DFT results

The Se_S^{×} defect in monoclinic Pb4SSeTe2 in P2/m, monoclinic (relative to the pure elements, supercell of 32 atoms) was studied in HSE06 (remark: doubtful: it includes the strain energy of another functional's geometry), where its ΔEf equals -0.21 eV.
A neutral Te-on-Ag antisite in AgAlSiTe4 in I-4 (35-atom cell, from the pure elements) was studied in r2SCAN, where its ΔEf equals 2.11 eV.